First-principles data

r²SCAN gives Si3O4NCl in Cm, No. 8 (temperature: 300) a max. principal κL (300 K, BTE, r2SCAN) of 16.90 W/(m K), a lattice thermal conductivity along the least conductive direction at 300 K (BTE, r2SCAN) of 13.42 W/(m K), a lattice thermal conductivity anisotropy ratio κ_max/κ_min at 300 K (BTE, r2SCAN) of 1.26, a lattice contribution to the thermal conductivity at 300 K (directional average, single isotope per element, r2SCAN + BTE) of 15.24 W/(m K), a mean relative phonon linewidth at 300 K (r2SCAN) of 0.9 % and a fractional contribution of intermode tunnelling to κph at T = 300 K from the phonon Boltzmann equation in r2SCAN of 1 %.
r²SCAN gives LaPa3O9 in P3m1 (temperature: 300) a max. principal κL (300 K, BTE, r2SCAN) of 5.86 W/(m K), a lattice thermal conductivity along the least conductive direction at 300 K (BTE, r2SCAN) of 2.79 W/(m K), a lattice thermal conductivity anisotropy ratio κ_max/κ_min at 300 K (BTE, r2SCAN) of 2.10, a lattice contribution to the thermal conductivity at 300 K (directional average, single isotope per element, r2SCAN + BTE) of 4.84 W/(m K), a mean relative spectral width of the phonon modes at 300 K from Boltzmann transport theory at the r²SCAN level of 2.6 % and a fractional contribution of intermode tunnelling to κph at T = 300 K from the phonon Boltzmann equation in r2SCAN of 11 %.
r²SCAN+rVV10 predicts that CsHoS2 (cesium holmium sulfide) in P63/mmc, No. 194 (temperature: 300) has a max. principal κL (300 K, BTE, r2SCAN) of 4.95 W/(m K), a lattice contribution to the thermal conductivity at 300 K (directional average, single isotope per element, r2SCAN + BTE) of 4.24 W/(m K), a 4ph scattering rate Γ_4ph normalised by the total rate for heat-carrying modes at 300 K (BTE with r2SCAN force constants) of 11 % and a Λ50 at 300 K (phonon BTE, r2SCAN) of 28.4 nm.
r²SCAN gives LiNbO3-type magnesium titanium trioxide in R3c, No. 161 (temperature: 300) a max. principal κL (300 K, BTE, r2SCAN) of 12.66 W/(m K), a lattice thermal conductivity along the least conductive direction at 300 K (BTE, r2SCAN) of 12.29 W/(m K), a lattice thermal conductivity anisotropy ratio κ_max/κ_min at 300 K (BTE, r2SCAN) of 1.03, a lattice contribution to the thermal conductivity at 300 K (directional average, single isotope per element, r2SCAN + BTE) of 12.69 W/(m K), a mean relative spectral width of the phonon modes at 300 K from Boltzmann transport theory at the r²SCAN level of 1.3 % and a fractional contribution of intermode tunnelling to κph at T = 300 K from the phonon Boltzmann equation in r2SCAN of 4 %.
r²SCAN gives spinel MgRh2O4 in Fd-3m, No. 227 (temperature: 300, grain: 20) a max. principal κL (300 K, BTE, r2SCAN) of 55.90 W/(m K), a lattice contribution to the thermal conductivity at 300 K (directional average, single isotope per element, r2SCAN + BTE) of 56.19 W/(m K), a 4ph scattering rate Γ_4ph normalised by the total rate for heat-carrying modes at 300 K (BTE with r2SCAN force constants) of 3 % and a Λ50 at 300 K (phonon BTE, r2SCAN) of 204.8 nm.
r²SCAN gives RbAgO (rubidium silver oxide) in I4/mmm, No. 139 (temperature: 300) a max. principal κL (300 K, BTE, r2SCAN) of 1.94 W/(m K), a lattice thermal conductivity along the least conductive direction at 300 K (BTE, r2SCAN) of 1.85 W/(m K), a lattice thermal conductivity anisotropy ratio κ_max/κ_min at 300 K (BTE, r2SCAN) of 1.05, a lattice contribution to the thermal conductivity at 300 K (directional average, single isotope per element, r2SCAN + BTE) of 1.89 W/(m K), a mean relative phonon linewidth at 300 K (r2SCAN) of 2.9 % and a wave-like tunneling fraction of the lattice thermal conductivity at 300 K calculated with r2SCAN of 8 %.
r²SCAN predicts that Ga4Ge3O12 in C2/m, No. 12 (temperature: 300) has a max. principal κL (300 K, BTE, r2SCAN) of 25.72 W/(m K), a κ_lat along the lowest-conductivity axis (T = 300 K, r²SCAN) of 10.00 W/(m K), a κL,max/κL,min (r2SCAN, 300 K) of 2.6, a lattice contribution to the thermal conductivity at 300 K (directional average, single isotope per element, r2SCAN + BTE) of 16.35 W/(m K), a mean relative phonon linewidth at 300 K (r2SCAN) of 1.2 % and a fractional contribution of intermode tunnelling to κph at T = 300 K from the phonon Boltzmann equation in r2SCAN of 3 %.
r²SCAN predicts that Ac2GaRhO6 in R-3 (temperature: 300) has a max. principal κL (300 K, BTE, r2SCAN) of 2.59 W/(m K), a lattice thermal conductivity along the least conductive direction at 300 K (BTE, r2SCAN) of 2.05 W/(m K), a lattice thermal conductivity anisotropy ratio κ_max/κ_min at 300 K (BTE, r2SCAN) of 1.27, a lattice contribution to the thermal conductivity at 300 K (directional average, single isotope per element, r2SCAN + BTE) of 2.23 W/(m K), a mean relative phonon linewidth at 300 K (r2SCAN) of 4.6 % and a fractional contribution of intermode tunnelling to κph at T = 300 K from the phonon Boltzmann equation in r2SCAN of 23 %.
r²SCAN gives CsGaOBr2 in Pbcm, No. 57 (temperature: 300) a max. principal κL (300 K, BTE, r2SCAN) of 1.38 W/(m K), a lattice contribution to the thermal conductivity at 300 K (directional average, single isotope per element, r2SCAN + BTE) of 0.75 W/(m K), a 4ph scattering rate Γ_4ph normalised by the total rate for heat-carrying modes at 300 K (BTE with r2SCAN force constants) of 17 % and a Λ50 at 300 K (phonon BTE, r2SCAN) of 3.9 nm.
r²SCAN predicts that layered LiRhO2 (temperature: 300, grain: 20) has a max. principal κL (300 K, BTE, r2SCAN) of 8.15 W/(m K), a lattice contribution to the thermal conductivity at 300 K (directional average, single isotope per element, r2SCAN + BTE) of 6.38 W/(m K), a 4ph scattering rate Γ_4ph normalised by the total rate for heat-carrying modes at 300 K (BTE with r2SCAN force constants) of 33 % and a Λ50 at 300 K (phonon BTE, r2SCAN) of 7.9 nm.
r²SCAN predicts that zinc rhodate spinel (temperature: 300, grain: 20) has a max. principal κL (300 K, BTE, r2SCAN) of 52.66 W/(m K), a lattice contribution to the thermal conductivity at 300 K (directional average, single isotope per element, r2SCAN + BTE) of 54.88 W/(m K), a 4ph scattering rate Γ_4ph normalised by the total rate for heat-carrying modes at 300 K (BTE with r2SCAN force constants) of 6 % and a Λ50 at 300 K (phonon BTE, r2SCAN) of 178.2 nm.
r²SCAN gives Be3Pt2Se5 (beryllium platinum selenide) in I-4m2, No. 119 (temperature: 300) a max. principal κL (300 K, BTE, r2SCAN) of 37.50 W/(m K), a κ_lat along the lowest-conductivity axis (T = 300 K, r²SCAN) of 10.65 W/(m K), a κL,max/κL,min (r2SCAN, 300 K) of 3.5, a lattice contribution to the thermal conductivity at 300 K (directional average, single isotope per element, r2SCAN + BTE) of 32.78 W/(m K), a mean relative phonon linewidth at 300 K (r2SCAN) of 0.3 % and a fractional contribution of intermode tunnelling to κph at T = 300 K from the phonon Boltzmann equation in r2SCAN of 0.0 %.
r²SCAN gives PrAcO2Te in P4/nmm, No. 129 (temperature: 300) a max. principal κL (300 K, BTE, r2SCAN) of 8.77 W/(m K), a lattice contribution to the thermal conductivity at 300 K (directional average, single isotope per element, r2SCAN + BTE) of 6.67 W/(m K), a 4ph scattering rate Γ_4ph normalised by the total rate for heat-carrying modes at 300 K (BTE with r2SCAN force constants) of 13 % and a Λ50 at 300 K (phonon BTE, r2SCAN) of 19.4 nm.
r²SCAN predicts that NaInS2 (sodium indium sulfide) in R-3m, No. 166 has a max. principal κL (300 K, BTE, r2SCAN) of 3.36 W/(m K), a Λ50 at 300 K (phonon BTE, r2SCAN) of 11.9 nm, a lattice contribution to the thermal conductivity at 300 K (directional average, single isotope per element, r2SCAN + BTE) of 2.87 W/(m K) and a 4ph scattering rate Γ_4ph normalised by the total rate for heat-carrying modes at 300 K (BTE with r2SCAN force constants) of 10 %.
r²SCAN+rVV10 gives LiSi2P5 in C2/m, No. 12 (temperature: 300) a max. principal κL (300 K, BTE, r2SCAN) of 12.03 W/(m K), a lattice thermal conductivity along the least conductive direction at 300 K (dispersion-corrected r2SCAN) of 1.34 W/(m K), a κL,max/κL,min (r2SCAN+vdW, 300 K) of 9.0, a lattice contribution to the thermal conductivity at 300 K (directional average, single isotope per element, r2SCAN + BTE) of 5.15 W/(m K), a mean relative phonon linewidth at 300 K (dispersion-corrected r2SCAN) of 2.4 % and a fractional contribution of intermode tunnelling to κph at T = 300 K from the phonon Boltzmann equation in r2SCAN of 4 %.
r²SCAN predicts that monoclinic NiP2 in C2/c (temperature: 300) has a max. principal κL (300 K, BTE, r2SCAN) of 57.76 W/(m K), a lattice thermal conductivity along the least conductive direction at 300 K (BTE, r2SCAN) of 26.50 W/(m K), a lattice thermal conductivity anisotropy ratio κ_max/κ_min at 300 K (BTE, r2SCAN) of 2.18, a lattice contribution to the thermal conductivity at 300 K (directional average, single isotope per element, r2SCAN + BTE) of 47.30 W/(m K), a mean relative spectral width of the phonon modes at 300 K from Boltzmann transport theory at the r²SCAN level of 0.3 % and a fractional contribution of intermode tunnelling to κph at T = 300 K from the phonon Boltzmann equation in r2SCAN of 0.0 %.
r²SCAN gives RaBe2N2 (radium beryllium nitride) in I4/mcm, No. 140 (temperature: 300) a max. principal κL (300 K, BTE, r2SCAN) of 13.39 W/(m K), a κ_lat along the lowest-conductivity axis (T = 300 K, r²SCAN) of 4.54 W/(m K), a κL,max/κL,min (r2SCAN, 300 K) of 2.9, a lattice contribution to the thermal conductivity at 300 K (directional average, single isotope per element, r2SCAN + BTE) of 10.47 W/(m K), a mean relative spectral width of the phonon modes at 300 K from Boltzmann transport theory at the r²SCAN level of 2.3 % and a fractional contribution of intermode tunnelling to κph at T = 300 K from the phonon Boltzmann equation in r2SCAN of 3 %.
r²SCAN predicts that CaAlO(BO3) in Ccc2, No. 37 has a max. principal κL (300 K, BTE, r2SCAN) of 4.66 W/(m K), a Λ50 at 300 K (phonon BTE, r2SCAN) of 26.3 nm, a lattice contribution to the thermal conductivity at 300 K (directional average, single isotope per element, r2SCAN + BTE) of 3.82 W/(m K) and a 4ph scattering rate Γ_4ph normalised by the total rate for heat-carrying modes at 300 K (BTE with r2SCAN force constants) of 13 %.
r²SCAN+rVV10 predicts that SrTh2N2F4 in I4/mmm, No. 139 (temperature: 300) has a max. principal κL (300 K, BTE, r2SCAN) of 9.85 W/(m K), a lattice thermal conductivity along the least conductive direction at 300 K (BTE, r2SCAN) of 3.16 W/(m K), a lattice thermal conductivity anisotropy ratio κ_max/κ_min at 300 K (BTE, r2SCAN) of 3.12, a lattice contribution to the thermal conductivity at 300 K (directional average, single isotope per element, r2SCAN + BTE) of 7.63 W/(m K), a mean relative spectral width of the phonon modes at 300 K from Boltzmann transport theory at the r²SCAN level of 2.4 % and a fractional contribution of intermode tunnelling to κph at T = 300 K from the phonon Boltzmann equation in r2SCAN of 4 %.